Simulation summary

## BaCaSn (#62)
HSE06 results
computed band gap: 0.62 eV